Simulation summary

Compound	System	Method	Remark	Luminescence band maximum for radiative capture of a hole by the defect with charge +1 [eV]
zinc-blende SiC	Pd substitutional on C (Pd_{C})	r2SCAN with HSE06 band edges	such peaks were too low in GaN	1.16